Computed values

With DFT-r2SCAN, we obtain for CuIn5Sr (P4/mmm) a net magnetic moment μ of 0.00 μ_B/atom.